DFT results

formula, space group, system, functional, density of states within about 0.2 eV of the Fermi level [states/eV per atom]
Ba2CdTeS6, I4/m, at a pressure of 3 GPa, vdW-DF-cx, 0.197